Compound; Space group; Functional; Result
La4MgZn5; P4/mmm; r2SCAN; "⟨V_Bader⟩(La) 25.5 Å³; ⟨V_Bader⟩(Mg) 8.5 Å³; ⟨V_Bader⟩(Zn) 27.5 Å³"
Cs2TeAt6; Fm-3m; r²SCAN+rVV10; "⟨V_Bader⟩(Cs) 41.7 Å³; ⟨V_Bader⟩(Te) 25.3 Å³; ⟨V_Bader⟩(At) 53.0 Å³"
Tl6WCl12; R-3; r²SCAN+rVV10; "⟨V_Bader⟩(Tl) 31.3 Å³; ⟨V_Bader⟩(W) 11.3 Å³; ⟨V_Bader⟩(Cl) 30.3 Å³"
Ca4Ga2Al; R-3m; r2SCAN; "⟨V_Bader⟩(Ca) 16.9 Å³; ⟨V_Bader⟩(Ga) 47.3 Å³; ⟨V_Bader⟩(Al) 32.3 Å³"
Sc6PtZn5; Cmmm; r2SCAN; "⟨V_Bader⟩(Sc) 11.8 Å³; ⟨V_Bader⟩(Pt) 30.7 Å³; ⟨V_Bader⟩(Zn) 23.5 Å³"
CaCoHf2N4; Cmcm; r2SCAN; "⟨V_Bader⟩(Ca) 12.0 Å³; ⟨V_Bader⟩(Co) 9.4 Å³; ⟨V_Bader⟩(Hf) 10.6 Å³; ⟨V_Bader⟩(N) 13.7 Å³"
CaMgAg4Al2; R-3m; r2SCAN; "⟨V_Bader⟩(Ca) 13.8 Å³; ⟨V_Bader⟩(Mg) 5.7 Å³; ⟨V_Bader⟩(Ag) 25.5 Å³; ⟨V_Bader⟩(Al) 15.3 Å³"
TlPbNpCl6; P-31c; r²SCAN+U; "⟨V_Bader⟩(Tl) 34.7 Å³; ⟨V_Bader⟩(Pb) 24.7 Å³; ⟨V_Bader⟩(Np) 21.3 Å³; ⟨V_Bader⟩(Cl) 36.7 Å³"
CaMg2Ni; Cmcm; r2SCAN; "⟨V_Bader⟩(Ca) 16.0 Å³; ⟨V_Bader⟩(Mg) 14.1 Å³; ⟨V_Bader⟩(Ni) 43.2 Å³"
Ba2Sn8Bi; P-1; r2SCAN; "⟨V_Bader⟩(Ba) 28.3 Å³; ⟨V_Bader⟩(Sn) 32.0 Å³; ⟨V_Bader⟩(Bi) 34.4 Å³"
K4Sr2SiP4; Cc; r²SCAN+rVV10; "⟨V_Bader⟩(K) 23.0 Å³; ⟨V_Bader⟩(Sr) 20.9 Å³; ⟨V_Bader⟩(Si) 10.4 Å³; ⟨V_Bader⟩(P) 40.9 Å³"
BaTmCo4O7; P1; r²SCAN+U; "⟨V_Bader⟩(Ba) 24.3 Å³; ⟨V_Bader⟩(Tm) 12.2 Å³; ⟨V_Bader⟩(Co) 10.5 Å³; ⟨V_Bader⟩(O) 13.7 Å³"
LaMgGa2; Pnma; r2SCAN; "⟨V_Bader⟩(La) 25.1 Å³; ⟨V_Bader⟩(Mg) 8.2 Å³; ⟨V_Bader⟩(Ga) 30.2 Å³"
Y2PdZn2; C2/m; r2SCAN; "⟨V_Bader⟩(Y) 17.5 Å³; ⟨V_Bader⟩(Pd) 25.3 Å³; ⟨V_Bader⟩(Zn) 22.8 Å³"
FeNi3Ga2; P-3m1; r2SCAN; "⟨V_Bader⟩(Fe) 10.7 Å³; ⟨V_Bader⟩(Ni) 12.0 Å³; ⟨V_Bader⟩(Ga) 11.9 Å³"
TiW; Pmma; r2SCAN; "⟨V_Bader⟩(Ti) 11.5 Å³; ⟨V_Bader⟩(W) 21.0 Å³"
Li2DyErS4; P2/m; r2SCAN; "⟨V_Bader⟩(Li) 3.9 Å³; ⟨V_Bader⟩(Dy) 15.2 Å³; ⟨V_Bader⟩(Er) 14.5 Å³; ⟨V_Bader⟩(S) 30.9 Å³"
Mg2MoGa3; Cmcm; r2SCAN; "⟨V_Bader⟩(Mg) 6.8 Å³; ⟨V_Bader⟩(Mo) 24.7 Å³; ⟨V_Bader⟩(Ga) 22.2 Å³"
Mn3Cl7F; Cm; r²SCAN+U+rVV10; "⟨V_Bader⟩(Mn) 10.0 Å³; ⟨V_Bader⟩(Cl) 27.6 Å³; ⟨V_Bader⟩(F) 16.0 Å³"
TlEuMo2O8; P4/nnc; r2SCAN; "⟨V_Bader⟩(Tl) 29.2 Å³; ⟨V_Bader⟩(Eu) 14.7 Å³; ⟨V_Bader⟩(Mo) 10.6 Å³; ⟨V_Bader⟩(O) 15.1 Å³"
CsTlZnCl4; P2_1/m; r²SCAN+rVV10; "⟨V_Bader⟩(Cs) 37.6 Å³; ⟨V_Bader⟩(Tl) 30.1 Å³; ⟨V_Bader⟩(Zn) 11.9 Å³; ⟨V_Bader⟩(Cl) 31.9 Å³"
LiCa2AtO6; R-3; r2SCAN; "⟨V_Bader⟩(Li) 3.1 Å³; ⟨V_Bader⟩(Ca) 12.3 Å³; ⟨V_Bader⟩(At) 10.8 Å³; ⟨V_Bader⟩(O) 14.5 Å³"
Mg4ZrPd5; P4/mmm; r2SCAN; "⟨V_Bader⟩(Mg) 5.5 Å³; ⟨V_Bader⟩(Zr) 14.5 Å³; ⟨V_Bader⟩(Pd) 25.1 Å³"
CdVF6; P-1; r²SCAN+U; "⟨V_Bader⟩(Cd) 14.3 Å³; ⟨V_Bader⟩(V) 6.4 Å³; ⟨V_Bader⟩(F) 14.8 Å³"